Calculated properties

At the optB88-vdW level, CuGeSiP3 (space group Cm) shows a volume per atom of 19 Å³ per atom.